Computed values

DFT-PBEsol run on Ga3PAs2 [P3m1], on the lattice of Al3PAs2 finished: hole effective mass (harmonic mean over directions) = 0.084 mₑ
rev-vdW-DF2 run on O [P3₂21, No. 154] finished: hole effective mass (harmonic mean over directions) = 3.406 mₑ
r2SCAN+D3(BJ) run on cubic LaAlO3 [Pm-3m], -1.5% uniaxial strain along [110] (remark: doubtful) finished: hole effective mass (harmonic mean over directions) = 0.912 mₑ
r2SCAN+rVV10 run on AlGa₅P₆ [R3, No. 146] finished: hole effective mass (harmonic mean over directions) = 0.308 mₑ
rSCAN run on Cd₂F₆Zn [P3̄m1, No. 164] (remark: doubtful) finished: hole effective mass (harmonic mean over directions) = 3.906 mₑ
PBE+D3 run on O₂SnZn [P4mm, No. 99] (remark: doubtful) finished: hole effective mass (harmonic mean over directions) = 0.985 mₑ
DFT-PBE run on GaLiS₂ [P3m1, No. 156] (remark: doubtful) finished: hole effective mass (harmonic mean over directions) = 0.894 mₑ
DFT-PBE run on ordered Sc₀.₅Ga₀.₅N [R3̄m, No. 166], uniaxially strained by -0.75% along [0001] finished: hole effective mass (harmonic mean over directions) = 0.640 mₑ, strain-induced change in total energy = 0.746 meV/atom, longitudinal stress in uniaxial tension (+) or compression (−) = -2.803 GPa
DFT-PBE run on O₃PbSi [R32, No. 155] finished: hole effective mass (harmonic mean over directions) = 0.517 mₑ
PBEsol+D3(BJ) run on ordered Cd₀.₅Zn₀.₅Te [P4̄m2, No. 115] finished: hole effective mass (harmonic mean over directions) = 0.186 mₑ
PBE+D3 run on MgCdZnTe3 [P3m1] finished: hole effective mass (harmonic mean over directions) = 0.238 mₑ
DFT-PBE run on WMoSe4 [Pmmn], +1% biaxial strain in the (010) plane finished: hole effective mass (harmonic mean over directions) = 0.802 mₑ
DFT (LDA) run on C₂GeO₆ [C222, No. 21] (remark: doubtful) finished: hole effective mass (harmonic mean over directions) = 2.287 mₑ
DFT-PBEsol run on C₆Si₅Sn [P3m1, No. 156] finished: hole effective mass (harmonic mean over directions) = 0.614 mₑ
DFT-PBEsol run on CaPbSn2O6 [P4/mmm] (remark: doubtful) finished: hole effective mass (harmonic mean over directions) = 1.701 mₑ
DFT-PBE run on CdHgS₄Zn₂ [P3m1, No. 156], -3% equibiaxial strain in (0001), other strain components zero finished: hole effective mass (harmonic mean over directions) = 0.332 mₑ, strain-induced change in total energy = 18.59 meV/atom, mean biaxial stress (tension positive) = -4.323 GPa
DFT-PBEsol run on GeHfN₂ [C2/m, No. 12] finished: hole effective mass (harmonic mean over directions) = 0.235 mₑ
GLLB-SC run on trirutile MgO₆Ta₂, under 16 GPa pressure finished: hole effective mass (harmonic mean over directions) = 1.769 mₑ
PBEsol+D3 run on MgO₂Sn [P4mm, No. 99] (remark: doubtful) finished: hole effective mass (harmonic mean over directions) = 1.699 mₑ
rev-vdW-DF2 run on CsRbNaScF6 [P4/nmm] (remark: doubtful) finished: hole effective mass (harmonic mean over directions) = 5.290 mₑ, frequency of the highest optical mode at Γ in the computed cell = 502.8 1/cm
optB88-vdW run on MgCdW2O8 [P2] (remark: doubtful) finished: hole effective mass (harmonic mean over directions) = 2.342 mₑ
rev-vdW-DF2 run on GeMgO₂ [Cmc2₁, No. 36] finished: hole effective mass (harmonic mean over directions) = 0.976 mₑ
PBE+D3(BJ) run on BaF₄Sn [P4/nmm, No. 129], -2.4% equibiaxial strain in (001), other strain components zero finished: hole effective mass (harmonic mean over directions) = 2.133 mₑ, mean biaxial stress (tension positive) = -2.556 GPa
AM05 run on ordered In₀.₆Al₀.₄As [I4̄m2, No. 119], in the In₃Al₂P₅ lattice finished: hole effective mass (harmonic mean over directions) = 0.161 mₑ